Computed values

Task: estimate the r²SCAN ΔSCF on r²SCAN+rVV10 geometries result for a surface Ga atom (bonded to 4 O, and to Cl of the adsorbate; 2.1 Å below the adsorbate-free surface's top heavy atom) beside intact adsorbed ZrCl4 on bare amorphous InGaZnO$_{4}$ substrate (coverage 0.86 per nm²) (remark: its lab check passed, but had no case like this; one small patch, and a learned potential made the glass; its calibration, in a metal, may not carry over).
Answer: Ga 2p3/2 binding energy (referenced to the vacuum level of the adsorbate-free surface, calibrated to one measured line) 1123.56 eV